First-principles data

Formula, Symmetry, Functional, Remark, Excess enthalpy over a mechanical mixture of Cmc21 AlTaO4 and Cmc21 AlNbO4 [meV per atom]
ordered AlTa0.5Nb0.5O4, Cm, r²SCAN+rVV10, doubtful: the cell and its end members may not have kept one structure, 1.339